formula, space group, method, hydrostatic piezoelectric coefficient [pC/N], least principal strain coefficient in a field along the polar axis [pC/N], largest piezoelectric shear coefficient [pC/N], largest coupling of a shear thickness vibration [%]
SrCaNF, R3m, r2SCAN, 4.1, -1.2, 22.9, 6.8